formula	space group	case	functional	remark	CBM effective mass [m_e]
orthorhombic Zn2OS	Pmmn	-	mTASK	-	0.42
tetragonal K2SrCdSb2	P-4m2	-	MS2	-	0.12
triclinic CH2As4	P1	-	GAM	doubtful	0.36
Sn2GeS6	R-3	-	rev-vdW-DF2	-	0.39
monoclinic Bi3SbSe3	P21/m	-	r²SCAN	-	0.13
tetragonal CsKSe	P4/nmm	-	GGA-PBEsol	-	0.27
cubic SnS2	Fd-3m	-	GLLB-SC	-	0.46
AgAuZnSiS4	I-4	+1% biaxial strain in the (001) plane	r²SCAN	-	0.20